First-principles data

According to r2SCAN, Mn-doped monoclinic ZrO$_2$ (P21/c) with Mn on 9.38% of cation sites and charge-compensating vacancies on 4.69% of O sites (cell and ions relaxed to zero stress, single Zr$_{29}$Mn$_3$O$_{61}$ SQS cell) has a direction-averaged clamped-strain static permittivity of 19.3, a lowest principal low-frequency permittivity at constant strain, electronic plus ionic of 16.8, an intermediate principal static dielectric constant at constant strain of 20.0 and a largest principal static relative permittivity ε^S of 21.1.

At the r2SCAN+rVV10 level, a 5-atom Pd cluster on hydroxylated α-Al$_2$O$_3$(0001), with 15.3 bridging OH per nm² (minimum-energy piled-up or vertical arrangement) shows a shortest Pd-Pd internuclear distance in the cluster of 2.53 angstrom, a nearest-neighbor distance to a surface H atom of 2.01 angstrom, a sum of the Bader charges of the cluster atoms of 0.01 e, a net Hirshfeld spin moment of the cluster of 1.9 Bohr magnetons and a binding energy of the cluster to the surface, relative to the free cluster in the same frozen geometry (positive if bound) of 2.58 eV.